Simulation summary

When bis(ethylbenzene)molybdenum adsorbed on chlorinated monoclinic HfO<sub>2</sub>(-111) surface with 2.3 terminal and 6.9 bridging Cl atoms per nm² (10 Pa gas pressure, 1.31 nm² cell) is calculated with transition-state theory on HSE06-D3(BJ)//r2SCAN+rVV10 (remark: not checked against measurements; an electron probably moves on adsorption; includes the strain of a crowded layer; its electronic state is in doubt), the log10 of the equilibrium fractional coverage by the intact molecule at 250 °C, ignoring reactions is -6.0.